Computed values

| compound | symmetry | system | functional | density of states within about 0.4 eV of the Fermi level [states/eV per atom] |
|---|---|---|---|---|
| Pd3MgCa2As4 | P-4m2, #115 | - | GGA-PBEsol | 0.363 |
| CrMoNb6 | I4/mmm, #139 | Mn on the Cr site, 1 out of 4 | r2SCAN+rVV10 | 1.048 |